DFT results

Within HSE06 (partly with r2SCAN force constants) + T-matrix and Boltzmann transport, Zr on C's site in 3C-SiC (F-43m) (neutral, Zr relaxed off the site, like an interstitial beside a vacancy) (remark: the same calculation in r2SCAN missed its lab check; may not be converged in the phonon mesh; rough, as it's largely extrapolated to long waves; from a small supercell, whose images affect the defect strongly) is found to have a lattice thermal conductivity at 300 K (1e21 defects/cm³) of 51.0 W/(m K).
AlCl3I adsorbed on the Al-terminated Al3Ti(110) surface was studied in rev-vdW-DF2 (remark: this method missed its lab check; some starts fell apart, so it may be short-lived), where its formation energy (against Al(s), HCl(g), HI(g) and H2(g)) equals -5.80 eV.
Mn substituting for Cu at the (112)[1-10] symmetric tilt grain boundary in θ-CuAl2 (1.21 solute atoms per nm²) was studied in PBEsol (remark: may include another fault beside the boundary; a lower structure may exist; the functionals differ on the solute's moment), where its magnetic moment of the Mn solute equals 0.00 μB.
the gas-phase dissociative electron attachment e⁻ + ZrEtCl2 → ZrCl2⁻ + C2H5 was studied in r2SCAN-D4//ωB97X-D3(BJ) (remark: not checked against measurements), where its thermochemical threshold energy at 0 K equals 1.52 eV.
Within RPBE-D3//r2SCAN+rVV10, ZnEt2 adsorbed on β-Si3N4(0001) with 6.0 NH2 and 6.0 NH per nm² (molecular adsorption, coverage 0.67 nm⁻²) (remark: not checked against measurements) is found to have an adsorption energy (negative if bound) of -0.74 eV.
An O atom (bonded to 1 In and 2 Ga at 1.89 to 2.17 Å) in amorphous In-Ga-Zn oxide (In:Ga:Zn = 2:1:1) (defect-free, quenched sample 5) was studied in r2SCAN with semicore states (remark: such values missed their lab check; a learned potential made the glass), where its quadrupole coupling C_Q of ¹⁷O equals 5.73 MHz.
A Zn atom (neighbours O at 2.02, 2.14, 2.19 and 2.29 Å; H at 1.64 Å; nearest metal Ga at 2.91 Å; 1.64 Å from the defect) at an O vacancy holding one H (charge -1; as H on metal; the missing O was bonded to 2 Ga and 1 Zn; nearest metals Ga at 1.2 Å, Ga at 1.8 Å, Zn at 2.5 Å, Ga at 3.3 Å and Ga at 3.3 Å) in amorphous oxide of Ga and Zn in the atomic ratio 5:1 was studied in HSE06 ΔSCF on r2SCAN geometries (remark: not checked against measurements; a learned potential made the glass; metals trap two of the electrons, and in HSE06 such forms are almost never as stable as charge +1; without the cell's charged background, about 0.2 eV higher per unit of positive charge), where its core-level Zn 2p binding-energy shift (relative to its element's mean in the defect-free film) equals 0.18 eV.
LaRuGe3 (I4mm, #107) (r2SCAN-relaxed structure) was studied in PBEsol, where its ballistic conductance per area (across the (001) plane) equals 0.501 ×10¹⁵ S/m², its ballistic conductance per area (across the (100) plane) equals 0.342 ×10¹⁵ S/m², its ballistic conductance per area (across the (110) plane) equals 0.336 ×10¹⁵ S/m², its ballistic conductance per area (across the (101) plane) equals 0.381 ×10¹⁵ S/m² and its ballistic conductance per area (across the (111) plane) equals 0.359 ×10¹⁵ S/m².
cyclo[CH2CH2CH2CH2CH2](ads) on RhSi(011) (Si-terminated, MnP prototype, b < a < c) was studied in rev-vdW-DF2, where its zero-point energy change on adsorption equals -0.02 eV, its net Bader charge on the adsorbate equals -0.03 e, its work function change on adsorption (one adsorbate per 1.58 nm²) equals -0.22 eV and its highest harmonic wavenumber of the adsorbate equals 2991 cm-1.
Within r2SCAN+rVV10//rev-vdW-DF2, H2 dissociation (H2* → 2 H*) on Rh(111) with 2.5 preadsorbed acac ligands per nm² (1.57 nm² cell, acac: acetylacetonate) (remark: not checked against measurements; the slab's lower magnetic state isn't used) is found to have a reaction energy (each species adsorbed separately) of -0.21 eV.
The reaction [C4H9O3P]H* + MoCl5 → [C4H9O3P]MoCl4* + HCl at a full inhibitor layer of butylphosphonic acid (bound by BuPO3H2 + H* → PC4H10O3* + H2; 5.1 per nm²), less one molecule per cell, on Si(100)-(2×1), with one H on each dimer atom (1.18 nm² cell, gas at 10 Pa) was studied in transition-state theory on HSE06-D3(BJ)//r2SCAN+rVV10 (remark: not checked against measurements; from a constrained structure, not a true saddle; its electronic state is in doubt; the true top may be higher; with estimated vibrations), where its Arrhenius activation energy of the reaction from the adsorbed state (400 °C) equals 0.88 eV, its log10 of the rate constant of the reaction from the adsorbed state in s⁻¹ (400 °C) equals 6.2 and its log10 of the reaction probability per collision (400 °C) equals -6.5.
Within HSE06-D3(BJ)//r2SCAN+rVV10, the reaction Zr* + 4 F* + HNMe2(g) → ZrF3(NMe2)(g) + HF(g) at the added Zr atom (originally bonded to 6 F) on β-ZrF4(100) decorated with a single ZrF4 unit (in-plane supercell area: 1.54 nm2) (remark: r2SCAN+rVV10 missed its lab check on which materials etch) is found to have an overall reaction energy per atom removed of 2.70 eV.
The 15 O atoms (those within 4 Å of the defect) at an O vacancy holding two H (charge 0; as two H on metals; the missing O was bonded to 1 Ga and 3 Zn; nearest metals Zn at 1.6 Å, Ga at 1.9 Å, Zn at 1.9 Å, Zn at 3.0 Å and Zn at 3.2 Å) in amorphous oxide of Ga and Zn in the atomic ratio 1:2 was studied in r2SCAN (remark: not checked against measurements; a learned potential made the glass), where its mean initial-state O 1s binding-energy shift (relative to the same atoms without the defect) equals -0.09 eV.
Within r2SCAN on r2SCAN+rVV10 geometries, a freestanding ZrO2 membrane with (011) faces and 12 cation layers, derived from the polar oIII polymorph (Pca2_1) (polar axis along c, 1×2 supercell, 1 O²⁻ transferred from the negative to the positive surface per 76 Å²) (remark: not checked against measurements; rough, as the bare film leaves this phase) is found to have an energy change from the bare film (per pair of charges put on the faces, negative if favorable) of 1.716 eV.
the gas-phase dissociation Rh(acac)(cod) → Rh(acac) + cod (acac: acetylacetonato, cod: 1,5-cyclooctadiene) was studied in ωB97M-V//ωB97X-D3(BJ) (remark: not checked against measurements; a ground state's spin is unsure; spin-contaminated), where its bond dissociation energy at 0 K equals 3.57 eV.
Within HSE06, a Si vacancy near the interface of SiO2 on 4H-SiC(11-20) (site coordinated to 4 C in the 4H-SiC layer, at a distance of 2.2 Å from interface 2) (remark: one site in one model; the defect moves or rebonds away from this site) is found to have a net spin moment (charge state -2) of 0.00 μB and a shortest distance across the vacancy, C-C (charge state -2) of 1.61 Å.